Ti2TaCd in Fm-3m by r²SCAN → resistivity ρ at 300 K 51.6 micro-ohm cm
Cs3H2F in Fmmm, orthorhombic by r²SCAN → static relative permittivity 9.4
B2AsN in P-4m2, tetragonal, (001) biaxial strain, ε = +1.5% by HSE06 → calculated band gap E_g 0.69 eV
Ca2PdNiZn in Imm2, orthorhombic, (001) biaxial strain, ε = -1.5% by HSE06 → calculated band gap E_g 0.00 eV